DFT results

An In atom (neighbours O at 2.08, 2.15, 2.18, 2.27 and 2.34 Å; H at 1.88 Å; nearest metal Ga at 2.97 Å; 1.88 Å from the defect) at interstitial H (charge -1; as H on metal; nearest metals In at 1.9 Å, In at 2.1 Å, In at 2.8 Å, In at 2.8 Å and Zn at 2.9 Å) in amorphous InGaZnO4 of low density (4.75 g/cm³) was studied in HSE06 on r2SCAN geometries (remark: such values missed their lab check, which had only other elements; a learned potential made the glass; the structure isn't a minimum in HSE06; usually not the lowest form at this charge), where its ¹¹⁵In quadrupolar coupling constant C_Q equals -118 MHz and its asymmetry parameter η of the electric field gradient tensor equals 0.69.